First-principles data

Crystal, Symmetry, Case, Method, Remark, Result
RhNbSi, "F4̄3m, #216", -, PBEsol+DMFT, -, maximum long-time d-shell magnetic moment in the paramagnetic phase 0.037 Bohr magnetons; maximum equal-time d-shell moment 1.708 Bohr magnetons
TiRh7, Fm-3m, +1% biaxial strain in the (001) plane, PET-MAD-S 1.6 (machine-learned potential), without LO-TO splitting, ω_max(Γ) 247 1/cm
ZnLiNaTe₂, "P3m1, #156", -, SevenNet-l3i5 (machine-learned potential), -, elastic stiffness coefficient c44 6.35 GPa; Poisson's ratio from the Hill-averaged bulk and shear moduli 0.319; longitudinal sound velocity vl (polycrystalline) 2.979 km s⁻¹; shear sound speed (polycrystalline) 1.536 km s⁻¹; ΘD (elastic) 170.5 K
InZn₃ScO₆, "R3m, #160", -, DSH, -, computed minimum direct band gap 3.723 eV